Crystal  System  Theory  Remark  Adsorption energy prior to reaction, negative for binding [eV]  Reaction energy from separated reactants to separated products [eV]  Reaction energy from separated reactants to separated products, best site found [eV]  Reaction energy ΔE, separated reactants → adsorbed products (before desorption) [eV]  E_des of the gaseous product [eV]
alpha-cristobalite SiO2 (101) surface, single silanol coverage 4.9 /nm²  reaction O-WCl4* + H2S → O-WCl3(SH)* + HCl (co-reactant's ligand exchange; following O-H* + WCl5 → O-WCl4* + HCl; the grafted W is bonded to one O and one OH of the surface), 1.63 nm² cell  r2SCAN+rVV10  not checked against measurements  -0.87  0.07  -0.07  -0.13  0.20